DFT results

formula  space group  system  method  remark  result
amorphous indium gallium zinc oxide with an atomic ratio of In:Ga:Zn = 5:1:6  -  Zn atom (bonded to 4 O; 3.78 Å from the defect) at interstitial H (charge -1; as a hydroxyl; nearest metals Zn at 2.3 Å, In at 2.6 Å, In at 2.8 Å, Zn at 2.9 Å and In at 2.9 Å)  HSE06 on r2SCAN geometries  such values missed their lab check; a learned potential made the glass; it may ionize in a larger cell; metals trap two of the electrons, and in HSE06 such forms are almost never as stable as charge +1; the sign means little, as η is near 1  ⁶⁷Zn C_Q 12.4 MHz
amorphous SiO2 on rutile SnO2(101)  -  model's 14 O atoms bonded to two Sn and one Si in the amorphous SiO2 in a stack  PBEsol on HSE06 geometries  atoms' shifts narrowly missed their lab check; one small model of the interface; includes this model's interface dipole  mean initial-state O 1s binding-energy shift (relative to the mean line inside the rutile SnO2) 0.29 eV; lowest initial-state O 1s binding-energy shift (relative to the mean line inside the rutile SnO2) -0.31 eV; highest initial-state O 1s binding-energy shift (relative to the mean line inside the rutile SnO2) 0.74 eV
[Hf(H2PO2)(OH)3(H2O)2] dissolved in water  -  distorted octahedral, singlet, ligand bound by 1 O; ligand, in any protonation state: hypophosphite  ωB97M-V/SMD//B3LYP-D4 with no outer waters  -  Hf partial atomic charge (IAO) 1.71 e; total IAO charge on coordinated H2PO2 -0.57 e; IAO group charge averaged over the hydroxide ligands -0.48 e; mean net charge per inner-sphere water molecule in the intrinsic atomic orbital basis 0.14 e; charge of the most positive hydrogen atom in the intrinsic atomic orbital basis 0.438 e
O atom adsorbed on the Al/Ni-terminated (110) surface of NiAl  -  -  optB88-vdW//rev-vdW-DF2  the same calculation in rev-vdW-DF2 missed its lab check  E_f (vs. H2O(g), H2(g)) -0.96 eV
RuAl(110) + 1.0 F/nm² (adsorbed on the bare surface)  -  1.00 nm² surface cell  r2SCAN+rVV10  from a provisional projection; r2SCAN+rVV10's magnetism here may be an artefact  ICOHP_avg,before of retained Ru–Al back bonds for surface Ru that ends up bonded to 1 added F -1.94 eV; mean ICOHP per intact Ru–Al back bond in the modified surface, surface Ru carrying 1 added F -1.79 eV
Cu(111) (clean surface)  -  Cl atom (in Al2Cl5; bonded to Al, and to Cu of the surface; one of 2 alike) of reacted Al2Cl6 (split into Al2Cl5 (on Cu) and Cl (on Cu)), adsorbed at an areal density of 1.14/nm²  r2SCAN ΔSCF on r2SCAN+rVV10 geometries  not checked against measurements; other products may be lower  ΔBE(Cl 2p3/2) vs. Cl bonded to Al in Al2Cl6(g) (adsorbate-free surface work function Φ added) -2.78 eV; initial-state contribution to the Cl 2p3/2 core-level shift relative to Cl bonded to Al in gas-phase Al2Cl6, with the work function of the adsorbate-free surface added -0.10 eV; Cl 2p3/2 BE shift due to final-state effects, referenced to Cl bound to Al in Al2Cl6 vapor (WF of the adsorbate-free surface added to the BE) -2.68 eV
hydrogen-passivated (2×1) reconstruction of the silicon (001) surface, outside the reaction site  -  reaction PH3(g) → PH2* + H* (dissociative adsorption) at the two atoms of one dimer (bare Ge and bare Ge), 2.36 nm² surface cell  transition-state theory on ωB97M-V//r2SCAN+rVV10 with a CCSD(T) cluster correction  r2SCAN+rVV10 missed its lab check on barriers  log10 k_ads→TS (k in s⁻¹) at 800 °C 8.4; log10 k_ads→TS (k in s⁻¹) at 1000 °C 9.0
alpha-alumina  R-3c  interstitial As atom  G0W0 from r2SCAN + r2SCAN relaxation energies  a lower state may be missing; the guest may have taken a host atom's site; the host's gap may be too narrow; not converged with the cell's size; not checked against measurements  trap level Et − Ev (-1/-3) 6.77 eV
dried amorphous SiO2, with strained, exposed Si and 1.4 free OH per nm²  -  reaction O-H* + Ru(tmm)(CO)3 → O-Ru(CO)3(tmm·H)* (Ru(tmm)(CO)3 = tricarbonyl(trimethylenemethane)ruthenium) at a full inhibitor layer of aniline (bound by aniline → C6H6N* + H*; 1.4 per nm²), 1.45 nm² cell  optB88-vdW//r2SCAN+rVV10  not checked against measurements; a higher saddle may lie on the way; an unconfirmed saddle; one patch of a glass that a learned potential made; the slab has a lower form  apparent activation energy relative to the separated reactants 0.31 eV; barrier height measured from the adsorbed state 1.17 eV; ΔETS, inhibited minus uninhibited surface, each at its best site 0.36 eV
rutile-structured TiO2 with Ti-site co-substitution of 1 La and 1 Sb per 8-f.u. supercell  -  lowest-energy configuration found, zero stress, space group C2  HSE06 on r2SCAN+rVV10 geometries  not checked against measurements; the rutile cell is partly reconstructed; functionals give different forms of the rutile cell  theoretical bandgap 3.87 eV
interstitial O in a stack of amorphous Al2O3 between W(110) electrodes with 6.2 more O per nm²  -  1.3 Å from the electrode's outer plane at interface 2, 8.8×10¹³ per cm²  r2SCAN  one site in one model  defect-to-electrode electron transfer (Bader charge analysis) -1.11; minimum bond length at the O atom (O–Al bond) 1.82 angstrom; oxygen Bader charge -1.36 e
reaction Ru(tmm)(CO)3(g) + 2 N2H4(g) → Ru(s) + 4 HCN(g) + 3 CO(g) + 5 H2(g)  -  tmm: trimethylenemethane  r2SCAN+rVV10//rev-vdW-DF2  this method missed its lab check, putting depositions too far uphill  reaction energy (electronic) 7.91 eV; reaction Gibbs energy at 200 °C with all gaseous species at partial pressures of 1 bar 0.40 eV; reaction Gibbs energy at 300 °C with all gaseous species at partial pressures of 1 bar -0.86 eV; reaction Gibbs energy at 400 °C with all gaseous species at partial pressures of 1 bar -2.13 eV
gas-phase dissociative electron attachment e⁻ + ZrCl4(PMe3) → ZrCl3(PMe3)⁻ + Cl  -  -  B2GP-PLYP-D3(BJ)//ωB97X-D3(BJ)  not checked against measurements  thermodynamic threshold energy at 0 K 3.82 eV
substrate-free film of 6 cation layers cut parallel to (10-10) from a wurtzite-type GaN crystal (P63mc)  -  pristine surfaces, ε_biaxial = +2%  r2SCAN+rVV10  not checked against measurements  mean nearest-neighbor cation–anion distance in cation layer 1 from the surface (two-face average) 1.900 angstrom; mean nearest-neighbor cation–anion distance in cation layer 2 from the surface (two-face average) 1.956 angstrom; mean nearest-neighbor cation–anion distance in cation layer 3 from the surface (two-face average) 1.967 angstrom
wet-chemical Si-H bond oxidation by aqueous PAA (peracetic acid) in a SiH2(SiH3)-H cluster representing silicon  -  1 M etchant, +3 explicit H2O, multi-step oxidation  B3LYP-D4/C-PCM  this method missed its lab check  Gibbs free energy rise ΔG (25 °C, between the two barrier-defining points of ωB97M-V) 132.0 kJ/mol
single Mg atom on freestanding 1T-ZrS2 monolayer with two S vacancies at nearest sites on opposite faces  -  in its adsorbed configuration  r2SCAN+rVV10  -  QB(Mg) 0.86 e; shortest magnesium–sulfur distance 2.49 angstrom; shortest magnesium–zirconium distance 3.07 angstrom